DFT results

HSE06 run on hafnium tantalum niobium nitride HfTa2NbN4 (space group P3m1), (11-20) surface, film 7.5 angstroms in thickness finished: workfunction = 4.11 eV